{"formula": "free-standing (111) slab of monoclinic (P21/c) ZrO2 with 6 cation layers", "case": "bare, 1 Ti_Zr per 49 Å² cell, dopants in the second cation layer", "xc": "one-shot HSE06 on r2SCAN+rVV10 orbitals and geometries", "remark": "the same calculation in r2SCAN+rVV10 missed its lab check", "energy change on moving Ti from the slab centre to this site (negative if favourable) [eV per Ti]": -0.188}